| Compound | Symmetry | Case | Theory | Remark | Result |
|---|---|---|---|---|---|
| tetragonal Mn2B (dimanganese boride) | I4/mcm | lattice fixed to that of Co2B | r2SCAN | - | average DOS within approximately ±0.2 eV of the Fermi level 0.960 states/eV per atom |
| Ca2PtGaN | P4/mmm | - | r2SCAN | - | average DOS within approximately ±0.2 eV of the Fermi level 0.656 states/eV per atom |
| tetragonal Pt5ZnSe | P4/mmm | - | PBEsol | - | average DOS within approximately ±0.2 eV of the Fermi level 0.391 states/eV per atom; arithmetic mean of the Voigt and Reuss shear moduli 54.66 GPa; Young's modulus (Voigt–Reuss–Hill average) 149.8 GPa; C11 262.1 GPa; C12 198.5 GPa; C13 157.8 GPa |
| monoclinic ordered Si2.5Ge0.5C2 | Cm | - | SG4 | - | average DOS within approximately ±0.2 eV of the Fermi level 0.097 states/eV per atom |
| hexagonal Ni3AuSn2 | P6/mmm | lattice fixed to that of Ni3InSn2 | HISS | - | average DOS within approximately ±0.2 eV of the Fermi level 0.352 states/eV per atom; spin polarisation near the Fermi level -2.52 %; largest on-site spin moment 0.074 μB |
| cubic Ti3Rh | Pm-3n | lattice fixed to that of Ti3Au | r2SCAN | - | average DOS within approximately ±0.2 eV of the Fermi level 1.444 states/eV per atom |
| Ca2Sb | P4/nmm | - | r2SCAN | - | average DOS within approximately ±0.2 eV of the Fermi level 0.971 states/eV per atom; direction-averaged ωp 1.750 eV; in-plane Drude plasma frequency 1.986 eV; intraband plasma energy for polarisation parallel to the c axis 1.137 eV; ⟨ρλ⟩ (orientational average) 28.28 10⁻¹⁶ Ω m²; in-plane ρλ product 21.97 10⁻¹⁶ Ω m² |
| tetragonal Sr4ZnAl | P4/mmm | lattice fixed to that of Ca4ZnAl | SCAN+rVV10 | doubtful | average DOS within approximately ±0.2 eV of the Fermi level 0.527 states/eV per atom |
| HfWS2Te2 | P3m1 | - | r2SCAN+rVV10 | - | average DOS within approximately ±0.2 eV of the Fermi level 0.244 states/eV per atom |
| γ′-Pt3Al | - | (110) biaxial strain, ε = +1.6% | HISS+SOC | - | average DOS within approximately ±0.2 eV of the Fermi level 0.466 states/eV per atom; average Fermi velocity 4.353 10⁵ m/s; E_strain 9.487 meV atom⁻¹; mean in-plane normal stress in the tension-positive convention 6.802 GPa |
| NbCoIrSi2 | I-4m2 | - | LDA | - | average DOS within approximately ±0.2 eV of the Fermi level 0.458 states/eV per atom |
| cubic MgZr3N | Pm-3m | lattice fixed to that of MgTi3N | HISS+SOC | - | average DOS within approximately ±0.2 eV of the Fermi level 0.246 states/eV per atom |
| rhombohedral Si3C | R3m | 7.5 GPa | r2SCAN+rVV10 | doubtful: the result may owe much to the strain of another method's geometry | average DOS within approximately ±0.2 eV of the Fermi level 0.194 states/eV per atom; average Fermi velocity 8.515 10⁵ m/s |
| monoclinic NbMo3Al4 | Pm | - | HSE06 | - | average DOS within approximately ±0.2 eV of the Fermi level 0.330 states/eV per atom |
| tetragonal Y2Sc2CAs2 | I4/mmm | - | WC | - | average DOS within approximately ±0.2 eV of the Fermi level 0.862 states/eV per atom |
| La2NiGa | P4/mmm | - | r2SCAN | - | average DOS within approximately ±0.2 eV of the Fermi level 0.733 states/eV per atom; average Fermi velocity 3.894 10⁵ m/s; direction-averaged ωp 3.932 eV; in-plane Drude plasma frequency 3.988 eV; ⟨ρλ⟩ (orientational average) 14.64 10⁻¹⁶ Ω m²; in-plane ρλ product 13.90 10⁻¹⁶ Ω m² |
| rock-salt HfN | Fm-3m | +0.8% uniaxial strain along [111] | vdW-DF3-opt1 | - | average DOS within approximately ±0.2 eV of the Fermi level 0.302 states/eV per atom; average Fermi velocity 10.88 10⁵ m/s; E_strain 0.506 meV atom⁻¹; tension-positive uniaxial stress 2.407 GPa |
| trigonal Ru2Al3 | P-3m1 | - | SCAN | - | average DOS within approximately ±0.2 eV of the Fermi level 0.334 states/eV per atom |
| hexagonal Sc2ZrO | P63/mmc | - | vdW-DF3-opt1 | - | average DOS within approximately ±0.2 eV of the Fermi level 0.779 states/eV per atom |
| Pt2Mo-type VNi2 | Immm | - | PBEsol | - | average DOS within approximately ±0.2 eV of the Fermi level 0.845 states/eV per atom; average Fermi velocity 3.529 10⁵ m/s; direction-averaged ωp 5.394 eV; ⟨ρλ⟩ (orientational average) 6.714 10⁻¹⁶ Ω m² |
| orthorhombic TiMo2 | Cmme | - | PBEsol | - | average DOS within approximately ±0.2 eV of the Fermi level 1.206 states/eV per atom; direction-averaged ωp 5.983 eV; ⟨ρλ⟩ (orientational average) 6.663 10⁻¹⁶ Ω m² |
| tetragonal ScCdPt2In2 | P-4m2 | - | r2SCAN | - | average DOS within approximately ±0.2 eV of the Fermi level 0.642 states/eV per atom |
| triclinic Ta8MnMo | P-1 | - | LDA | - | average DOS within approximately ±0.2 eV of the Fermi level 0.926 states/eV per atom |
| HfRhPdSn | F-43m | on the lattice of HfRhNiSn | HSE06 | - | average DOS within approximately ±0.2 eV of the Fermi level 0.427 states/eV per atom; average Fermi velocity 5.261 10⁵ m/s |